{"compound": "orthorhombic WSiGe", "space_group": "Pmmn", "system": "(2+2) SL", "method": "GGA-PBE", "D_calc [g/cm³]": 10.83, "nearest-neighbor distance averaged over all atoms [Å]": 2.642, "unit cell dimension a [Å]": 3.280, "cell length b [Å]": 8.072, "c-axis lattice parameter [Å]": 6.593, "average distance from Si to its 10 nearest neighbors [Å]": 2.666}
{"compound": "Hf2CN", "space_group": "P-6m2", "method": "GGA-PBEsol", "D_calc [g/cm³]": 13.41, "nearest-neighbor distance averaged over all atoms [Å]": 2.254, "unit cell dimension a [Å]": 3.174, "c-axis lattice parameter [Å]": 10.87, "average distance from Hf to its 6 nearest neighbors [Å]": 2.282}